Computed values

Task: estimate the r²SCAN+rVV10 result for a cluster of 4 niobium atoms on hydroxylated monoclinic HfO2(-111) with terminal and bridging OH densities of 2.3 and 2.3 per nm² (lowest-energy structure found, unreacted with the surface) (remark: this method missed its lab check; rests on an intact structure that is metastable against reacting with the surface).
Answer: binding energy per atom relative to isolated adatoms (positive = bound) 1.64 eV, formation energy per metal atom (reference: bulk metal) 2.33 eV, binding energy per atom relative to free atoms (positive = bound) 4.43 eV and fragmentation energy into adsorbed clusters of 2 and 2 atoms 2.63 eV

Q: What does r²SCAN+rVV10 give for Ta_6/ZrN(100) (clean surface) (lowest-energy structure found, unreacted with the surface) (remark: this method missed its lab check; a larger cell may hold a lower, longer shape)?
A: The binding energy per atom relative to isolated adatoms (positive = bound) is 1.86 eV, the formation energy per metal atom (reference: bulk metal) is 1.63 eV, the binding energy per atom relative to free atoms (positive = bound) is 6.68 eV, the fragmentation energy into adsorbed clusters of 4 and 2 atoms is 2.15 eV and the fragmentation energy into adsorbed clusters of 3 and 3 atoms is 3.78 eV.